First-principles data

crystal & case & theory & mean Gd-O bond length [Å] & mean Gd-N bond length [Å] & shortest intermolecular O-H contact [Å] & shortest intermolecular C-H contact [Å] & shortest intermolecular C-C contact [Å] \\
\hline
solid Gd(C11H20NO2)3 (C11H20NO2 has SMILES COCCN=C(C)C=C([O-])C(C)(C)C) & 4 formula units per primitive cell of the P21/c molecular crystal & rev-vdW-DF2 & 2.423 & 2.523 & 2.29 & 2.70 & 3.30 \\